DFT results

With Kwant, on bands from HSE06 with spin-orbit coupling, we obtain for chalcopyrite MgSiP2 a zero-bias specific tunnel resistance of 4.3 log₁₀ of Ω cm² and a reverse tunneling current at V_R = 0.3 V of -3.22 log₁₀ of A/cm².

Calculations on ordered MgSe0.5S0.5 in P-4m2 (donors: 5, acceptors: 5, bias: 0.3, share: 32) with Kwant, on bands from HSE06's form (at 32% exact exchange) with spin-orbit coupling (remark: or more) yield a zero-bias specific tunnel resistance of 5 log₁₀ of Ω cm².

With Kwant, on bands from HSE06 with spin-orbit coupling, we obtain for Rb3CuTe2 in R-3c a zero-bias specific tunnel resistance of 4.91 log₁₀ of Ω cm² and a reverse tunneling current at V_R = 0.3 V of -2.5 log₁₀ of A/cm².